DFT results

Within r2SCAN on HSE06 geometries, a Ti atom occupying a Si lattice site next to a Mg atom occupying a Si lattice site in 4H-SiC (P63mc) (4H polytype, charge -1, spin 1/2, on the quasi-cubic site of Si and the quasi-cubic site of Si, about C1 symmetry, nucleus: C with 3 Si at 1.85 to 1.87 Å and 1 Mg at 2.18 Å, with the most spin) is found to have an atomic spin population (Voronoi partitioning) of 0.514 electrons.

Within DD-PBE0 on HSE06 geometries, Mg on Hf's site next to W on Hf's site in monoclinic HfO2 (P21/c) (charge -1, spin 1/2, about C1 symmetry, nucleus: Hf with 7 O at 2.04 to 2.24 Å, 3.48 Å from the atom with the most spin) is found to have an atomic spin population (Voronoi partitioning) of 0.001 electrons.